Calculated properties

Li2CsAsI6 (R-3) by DFT-PBEsol → K_0 11 GPa
CuAlBr4 (I-4), on the lattice of CuGaBr4 by DFT (r2SCAN) → K_0 10 GPa
TiWSi4 (P4/nmm) by MACE-MPA-0 (machine-learned potential) → K_0 188 GPa
TaPtGe (Pnma) by DFT-PBEsol → K_0 214 GPa
Mg3Cu3As4 (P-43m) by PET-OMat-S (machine-learned potential) → K_0 64 GPa
Na2Li2CaBi2 (R-3m) by vdW-DF-C09 → K_0 26 GPa
CsBaTeF (P4/nmm) by PET-MAD-S 1.6+D3(BJ) (machine-learned potential) → K_0 26 GPa
MnSiN2 (P6_3/mmc) by DFT-PBEsol (remark: not the ground state) → K_0 200 GPa